Simulation summary

## VLiCs$_2$P$_2$ in Ibam
DFT-PBE results
unit-cell parameter a: 6.119 Å
unit-cell edge length b: 24.16 Å
c-axis length: 5.966 Å

## VTiGe$_2$ in R$\bar{3}$m
DFT-PBE results
mean atomic volume: 16.6 Å³ per atom

## CaZnO2 in C2/m
DFT (LDA) results
lowest optical-branch frequency at the BZ center (negative for an imaginary mode): -103.1 1/cm

## NiCoIrSi$_6$ in P3m1
SevenNet-0 (machine-learned potential) results
bulk elastic modulus: 172 GPa

## WCu in P4/mmm
DFT-PBEsol results
electronic density of states near the Fermi level (within about 0.2 eV): 0.774 states/eV per atom
Fermi-surface average of v$_F$: 5.005 10⁵ m/s

## SiC in R-3m
DFT-PBE results
electron effective mass m*: 0.29 mₑ
experimental value: SiC (α, P63mc): electron mass 0.6 m_e (averaged effective mass)

## CuPtCoTi in Pmmm
MACE-MPA-0 (machine-learned potential) results
remark: without LO-TO splitting
highest Γ-point phonon frequency: 265 1/cm

## Nb$_2$TaTi$_2$N$_5$ in C2/m
DFT-PBEsol results
shortest center-to-vertex distance in the Ti coordination polyhedron: 2.109 Å
longest Ti–neighbour distance in the first coordination sphere: 2.149 Å

## SrCaF$_2$I$_2$ in R$\bar{3}$m
DFT-PBEsol results
direction-averaged hole mass m$_h$ (harmonic mean): 0.618 mₑ

## Al$_4$P$_2$AsSb in P$\bar{4}$2m
DFT-PBE results
remark: doubtful
ε(0): 11.8

## AgNi in R$\bar{3}$m
EAM (force field) results
remark: without LO-TO splitting
highest Γ-point phonon frequency: 225 1/cm

## SiSn in Imm2
SevenNet-0 (machine-learned potential) results
Θ$_D$ (elastic): 216.1 K